Calculated properties

formula; space group; system; method; result
intermetallic ZrGaSn2; I4/mmm; -; r2SCAN meta-GGA; "D_calc 7.660 g/cm^3; avg. NN distance r_NN 3.030 Å; cell length a 4.286 Å; c-axis length 9.404 Å; average distance from the Sn site to its 12 nearest neighbors 3.131 Å"
calcium gold arsenide (CaAuAs); P-6m2; -; r2SCAN meta-GGA; "cell length a 4.362 Å; c-axis length 4.148 Å; D_calc 7.580 g/cm^3; avg. NN distance r_NN 2.766 Å; min. Au–1NN distance 2.518 Å; maximum first-shell Au–neighbour separation r_max 2.518 Å"
intermetallic V2Ni; I4/mcm; -; r2SCAN meta-GGA; "D_calc 7.061 g/cm^3; avg. NN distance r_NN 2.404 Å; cell length a 5.737 Å; c-axis length 4.590 Å; average distance from the V site to its 15 nearest neighbors 2.783 Å"
Al2PtRh2IrMn2; P-4m2; P-4m2 order with 100% unlike pairs; SevenNet-l3i5 (machine-learned potential); volume 14.2 A^3/atom
VSb3Se8; R-3m; -; DFT-LDA; magnetic moment per atom 0.09 μB/atom
intermetallic CaPdCuGa2; I-4m2; at 5 GPa; vdW-DF3-opt1; D(E) averaged from about 0.2 eV below to about 0.2 eV above E_F 0.509 states/eV per atom
Ba3Zn2Sn4; C2/m; +2% biaxial strain in the (001) plane; r2SCAN meta-GGA; "maximum first-shell Sn–neighbour separation r_max 2.935 Å; (001) out-of-plane strain -0.934 %"
intermetallic FeGa2; Fddd; -; HSE06 hybrid DFT; volume 12.8 A^3/atom